DFT (PBE) predicts that the (001) surface of tetragonal BaO2 in I4/mmm (6.9 Å film) has an electron affinity (EA) of 1.80 eV.